Simulation summary

When CoNi2Cu3 (P3m1) is calculated with r²SCAN (remark: doubtful: it includes the strain energy of another functional's geometry), the formation energy is 0.04 eV per atom.

When WRuIr2 (Pmm2) is calculated with PET-MAD-S 1.6 (machine-learned potential), the formation energy is -0.25 eV per atom.

We ran DFT-LDA on LiMgBi (P4/nmm) (remark: doubtful: it includes the strain energy of another functional's geometry) and found that its formation energy is -0.42 eV per atom.

When antiperovskite Sr3SnO (Pm-3m) is calculated with GGA-PBE (remark: doubtful: it includes the strain energy of another functional's geometry), the formation energy is -1.48 eV per atom.

When AlGaNP (Pm) (3 + 3 superlattice) is calculated with DFT-LDA (remark: doubtful: it includes the strain energy of another functional's geometry), the formation energy is -0.64 eV per atom.

We ran rev-vdW-DF2 on TiReS2TeSe (P3m1) (1 + 1 superlattice) and found that its formation energy is -0.61 eV per atom.

When ordered Sn0.5Ge0.5Se2 (I-4) is calculated with GGA-PBEsol (remark: doubtful: it includes the strain energy of another functional's geometry), the formation energy is -0.23 eV per atom.

When Fe4NiPtB6 (Amm2) (1 + 1 superlattice) is calculated with GGA-PBE, the formation energy is -0.25 eV per atom.